Calculated properties

| Formula | Symmetry | System | Functional | E_vac − E_CBM [eV] |
|---|---|---|---|---|
| rhombohedral B2 N1 P1 | R3m | (11-20) surface, 8.7 Å film | revPBE | 4.48 |